First-principles data

Calculations on orthorhombic ZnAuSr [Pnma, No. 62] with r²SCAN+D3(BJ) yield a density of states within about 0.4 eV of the Fermi level of 0.550 states/eV per atom.